DFT results

[DD-PBE0 on HSE06 geometries] wurtzite AlN, Ir-for-Al substitution, q = -1, S = 3/2, approximately C_3v symmetry: sum of Al atomic spin populations = 0.23 electrons, sum of Ir atomic spin populations = 1.94 electrons, sum of N atomic spin populations = 0.82 electrons